Simulation summary

Calculations on a surface Zr atom (bonded to 6 O; 1.8 Å below the adsorbate-free surface's top heavy atom) beside intact adsorbed Ta(NMe2)5 on hydroxylated monoclinic ZrO2(-111), with 4.5 bridging OH per nm² (coverage 0.75 per nm²) with r2SCAN ΔSCF on r2SCAN+rVV10 geometries (remark: its lab check passed, but had no case like this; at best metastable, as a reacted form is lower; a bond of the surface opens; less sure, as electrons probably drifted into a level that the hole pulls down; less sure for a transition metal in a compound) yield a binding energy offset of the zirconium 3d5/2 photoemission peak from the substrate's own peak of -0.06 eV and a final-state component of the Zr 3d5/2 CLS (referenced to the substrate line) of -0.10 eV.